First-principles data

When Ag interface diffusion at the Rh(111) ∥ α-Al2O3(0001) CSL interface (Al-terminated) (matched at 3:1 surface cells, rotated by 30°, Al2O3 strained by -2.2% and -2.2%) is calculated with GGA-PBEsol (remark: the same calculation in r2SCAN missed its lab check; an idealized interface; the cell's two interfaces act on each other across the thin layer), the migration barrier of the pair of substitutional Ag and a vacancy on Rh sites (along [-101]) is 1.81 eV and the migration barrier of the pair of substitutional Ag and a vacancy on Rh sites (along [1-21]) is 1.81 eV.